DFT results

- a shorted capacitor of polar (Pca21) Hf0.5Zr0.5O2 (001) between Ti-ended TiN(111) electrodes, 8 cation planes thick, ordered alloy, rock-salt TiN strained to fit the film, abrupt single-domain model, polarization counted from cubic fluorite, with 1/2 N added for each outermost cation at its top interface, polarized away from the top interface: RPBE on r2SCAN+rVV10 geometries (remark: not checked against measurements; the film became distorted at an interface; the reference film became distorted at an interface) shift in the top-electrode electron injection barrier, referenced to the stoichiometric interface 0.27 eV